Calculated properties

formula & symmetry & case & method & remark & result \\
\hline
IGZO (InGaZnO4) & P2/m, no. 10 & Ag-on-Ga substitution (Ag_Ga), cation-ordered cell, minimum-energy defect configuration for every charge state & r²SCAN & the supercell may bias an open shell's anisotropy; not checked against measurements & lowest eigenvalue of the elastic dipole tensor in charge state -1, with the Fermi level at the VBM (positive for lattice expansion) 5.5 eV; P2 (principal elastic dipole components ordered P1 ≤ P2 ≤ P3, positive = expansive), q = -1, EF = E_VBM 10.7 eV; P_max(q = -1, EF = E_VBM), largest eigenvalue of the elastic dipole tensor (positive = expansion) 14.5 eV \\
alpha-alumina & - & pair made of an O vacancy defect and a N-on-O substitution (v_O–N_O), ground-state configuration in each charge state & r²SCAN & not checked against measurements & lowest eigenvalue of the elastic dipole tensor in charge state +1, with the Fermi level at the VBM (positive for lattice expansion) 0.7 eV; P2 (principal elastic dipole components ordered P1 ≤ P2 ≤ P3, positive = expansive), q = +1, EF = E_VBM 6.9 eV; P_max(q = +1, EF = E_VBM), largest eigenvalue of the elastic dipole tensor (positive = expansion) 15.2 eV \\
4H-silicon carbide & - & Pt interstitial (Pt_i), in the lowest-energy configuration along its migration path & PBEsol & a rival form or path lies close; not checked against measurements & lowest eigenvalue of the elastic dipole tensor in charge state +2, with the Fermi level at the VBM (positive for lattice expansion) 22.0 eV; P2 (principal elastic dipole components ordered P1 ≤ P2 ≤ P3, positive = expansive), q = +2, EF = E_VBM 29.2 eV; P_max(q = +2, EF = E_VBM), largest eigenvalue of the elastic dipole tensor (positive = expansion) 45.3 eV \\
silicon-I & - & substitutional Ti (Ti_Si), ground-state configuration in each charge state & HSE06 & - & lowest eigenvalue of the elastic dipole tensor in charge state -1, with the Fermi level at the VBM (positive for lattice expansion) 5.3 eV; P2 (principal elastic dipole components ordered P1 ≤ P2 ≤ P3, positive = expansive), q = -1, EF = E_VBM 5.3 eV; P_max(q = -1, EF = E_VBM), largest eigenvalue of the elastic dipole tensor (positive = expansion) 8.1 eV \\
ordered Hf0.5Zr0.5O2 & Pc, no. 7 & pair made of an O vacancy defect and an Al-on-Hf substitution (v_O–Al_Hf), ordered alloy, lowest-energy configuration for each charge state & r²SCAN & the supercell may bias an open shell's anisotropy; not checked against measurements & P_min (q = 0), lowest principal value of the elastic dipole tensor Pij (P > 0 for expansion) -16.1 eV; median of the three elastic dipole tensor eigenvalues for the defect with charge 0 (positive when the crystal tends to expand) -10.6 eV; largest eigenvalue of the defect force-dipole tensor at charge 0 (positive when the defect expands the lattice) -1.7 eV \\
A-lanthanum oxide & - & pair made of a La vacancy defect and a F-on-O substitution (v_La–F_O), ground-state configuration in each charge state & r²SCAN & the supercell may bias an open shell's anisotropy; not checked against measurements & lowest eigenvalue of the elastic dipole tensor in charge state -3, with the Fermi level at the VBM (positive for lattice expansion) 2.7 eV; P2 (principal elastic dipole components ordered P1 ≤ P2 ≤ P3, positive = expansive), q = -3, EF = E_VBM 11.5 eV; P_max(q = -3, EF = E_VBM), largest eigenvalue of the elastic dipole tensor (positive = expansion) 11.5 eV \\
bcc molybdenum & - & pair made of a Mo vacancy and substitutional Pt (v_Mo–Pt_Mo), in the lowest-energy configuration along its migration path & RPBE & a rival form or path lies close; the same calculation in PBEsol missed its lab check & minimum principal component of the elastic dipole tensor (positive = expansive) -11.9 eV; intermediate eigenvalue of the elastic dipole tensor (positive for lattice expansion) -9.2 eV; largest principal value of the elastic dipole tensor (positive for lattice expansion) -9.2 eV \\
monoclinic HfO2 & P21/c & F on O's site next to a vacancy of O, in its lowest form at each charge & DD-r²SCAN & not checked against measurements & lowest eigenvalue of the elastic dipole tensor in charge state +1, with the Fermi level at the VBM (positive for lattice expansion) -5.1 eV; P2 (principal elastic dipole components ordered P1 ≤ P2 ≤ P3, positive = expansive), q = +1, EF = E_VBM -0.9 eV; P_max(q = +1, EF = E_VBM), largest eigenvalue of the elastic dipole tensor (positive = expansion) 1.5 eV \\
alpha-quartz silica & - & Bi-on-Si substitution (Bi_Si), ground-state configuration in each charge state & HSE06 & not checked against measurements & lowest eigenvalue of the elastic dipole tensor in charge state +1, with the Fermi level at the VBM (positive for lattice expansion) -2.1 eV; P2 (principal elastic dipole components ordered P1 ≤ P2 ≤ P3, positive = expansive), q = +1, EF = E_VBM 1.0 eV; P_max(q = +1, EF = E_VBM), largest eigenvalue of the elastic dipole tensor (positive = expansion) 3.4 eV \\
monoclinic ZrO2 & P21/c & Ti on Zr's site next to a vacancy of Zr, in its lowest form at each charge & r²SCAN & not checked against measurements & lowest eigenvalue of the elastic dipole tensor in charge state -4, with the Fermi level at the VBM (positive for lattice expansion) -1.6 eV; P2 (principal elastic dipole components ordered P1 ≤ P2 ≤ P3, positive = expansive), q = -4, EF = E_VBM 3.4 eV; P_max(q = -4, EF = E_VBM), largest eigenvalue of the elastic dipole tensor (positive = expansion) 18.7 eV \\
hcp Ru & P63/mmc & interstitial N, in the lowest form on its migration path & PBEsol & a rival form or path lies close; this method missed its lab check & minimum principal component of the elastic dipole tensor (positive = expansive) 16.6 eV; intermediate eigenvalue of the elastic dipole tensor (positive for lattice expansion) 16.6 eV; largest principal value of the elastic dipole tensor (positive for lattice expansion) 17.3 eV \\
β-gallium oxide & - & Na-on-Ga substitution (Na_Ga), ground-state configuration in each charge state & DD-r²SCAN & the supercell may bias an open shell's anisotropy; not checked against measurements & lowest eigenvalue of the elastic dipole tensor in charge state -1, with the Fermi level at the VBM (positive for lattice expansion) 8.0 eV; P2 (principal elastic dipole components ordered P1 ≤ P2 ≤ P3, positive = expansive), q = -1, EF = E_VBM 12.0 eV; P_max(q = -1, EF = E_VBM), largest eigenvalue of the elastic dipole tensor (positive = expansion) 13.6 eV \\
wurtzite aluminum nitride & - & Ge-on-N substitution (Ge_N), ground-state configuration in each charge state & DD-r²SCAN & not checked against measurements & P_min (q = 0), lowest principal value of the elastic dipole tensor Pij (P > 0 for expansion) 21.0 eV; median of the three elastic dipole tensor eigenvalues for the defect with charge 0 (positive when the crystal tends to expand) 26.5 eV; largest eigenvalue of the defect force-dipole tensor at charge 0 (positive when the defect expands the lattice) 28.1 eV \\
β-silicon nitride & P63/m, no. 176 & pair made of an O interstitial and an O-on-N substitution (O_i–O_N), ground-state configuration in each charge state & r²SCAN & not checked against measurements & lowest eigenvalue of the elastic dipole tensor in charge state -3, with the Fermi level at the VBM (positive for lattice expansion) -0.7 eV; P2 (principal elastic dipole components ordered P1 ≤ P2 ≤ P3, positive = expansive), q = -3, EF = E_VBM 5.5 eV; P_max(q = -3, EF = E_VBM), largest eigenvalue of the elastic dipole tensor (positive = expansion) 21.9 eV \\
BN & F-43m & interstitial H, in its lowest form at each charge & r²SCAN & not checked against measurements & lowest eigenvalue of the elastic dipole tensor in charge state +1, with the Fermi level at the VBM (positive for lattice expansion) 3.5 eV; P2 (principal elastic dipole components ordered P1 ≤ P2 ≤ P3, positive = expansive), q = +1, EF = E_VBM 5.4 eV; P_max(q = +1, EF = E_VBM), largest eigenvalue of the elastic dipole tensor (positive = expansion) 22.1 eV \\
rutile tin dioxide & P42/mnm, no. 136 & pair made of a H interstitial and an O vacancy defect (H_i–v_O), ground-state configuration in each charge state & DD-r²SCAN & the pair may not be bound; not checked against measurements & lowest eigenvalue of the elastic dipole tensor in charge state +3, with the Fermi level at the VBM (positive for lattice expansion) -1.2 eV; P2 (principal elastic dipole components ordered P1 ≤ P2 ≤ P3, positive = expansive), q = +3, EF = E_VBM 8.1 eV; P_max(q = +3, EF = E_VBM), largest eigenvalue of the elastic dipole tensor (positive = expansion) 11.7 eV \\